Calculated properties

Calculations on monoclinic ordered Hf0.5Zr0.5O2 [No. 7] (+1.6% biaxial strain in the (001) plane) with SCAN yield a hole mass (harmonic mean over directions) of 1.649 m_e.
Calculations on Y3InN4 [C2/m] (C2/m order with 46% unlike pairs) with GGA-PBE yield a formation energy of -1.21 eV/atom.
With SevenNet-0 (machine-learned potential), we obtain for orthorhombic Co1 Fe1 Ni1 Pd1 [No. 47] a lowest optical phonon at the zone centre (negative if imaginary) of 103.5 cm⁻¹.
Calculations on trigonal Mg3 S5 Se1 Zn3 [No. 156] with GGA-PBEsol yield a computed smallest direct gap of 0.849 eV.
Calculations on hexagonal Lu1 Sn6 W6 [No. 191] with GGA-PBEsol yield a volume of 19.2 Å³/atom.
Calculations on hexagonal Co1 Cu1 Sn2 [No. 187] with LDA yield a computed band gap of 0.00 eV.
With GGA-PBE, we obtain for cubic Mn [No. 225] (at 4 GPa) (remark: doubtful) a lattice constant a of 3.492 Å, a density of 8.566 g/cm³, a mean distance to the nearest neighbour of 2.470 Å, a shortest distance from Mn to its first shell of neighbours of 2.470 Å, a longest distance from Mn to its first shell of neighbours of 2.470 Å and a change in volume of -1.354 %. Experimentally, Mn (bcc) at ambient pressure has a density of 7.4 g/cm³.
With PBE+D3(BJ), we obtain for ZrP5 [Cmcm] a volume of 16.2 Å³/atom.